First-principles data

Calculations on Sc$_{4}$CuC$_{2}$S (space group P$\bar{6}$m2) with DFT (r2SCAN) yield a B$_{0}$ of 114 GPa.
Calculations on NaIn(SeO$_{4}$)$_{2}$ (space group C2/m) with DFT (r2SCAN) yield a nearest-neighbour Se–O distance of 1.60 Å, a nearest-neighbour In–O distance of 2.13 Å and a nearest-neighbour Na–O distance of 2.34 Å.